We ran DFT (r2SCAN) on Co1 Ni1 Te6 [No. 148] (remark: metallic, and in good metals electrons carry most of the heat) and found that its B/G ratio is 3.02, its vl is 3.59 km/s, its transverse speed of sound is 1.72 km/s, its average sound velocity is 1.94 km/s, its θD is 201 K and its minimum lattice contribution to the thermal conductivity is 0.47 W/(m K).
When As3 Sb1 Y4 [No. 65] is calculated with r²SCAN+rVV10 (remark: metallic, and in good metals electrons carry most of the heat), the B/G ratio is 1.48, the vl is 5.12 km/s, the transverse speed of sound is 3.05 km/s, the average sound velocity is 3.38 km/s, the θD is 341 K and the minimum lattice contribution to the thermal conductivity is 0.72 W/(m K).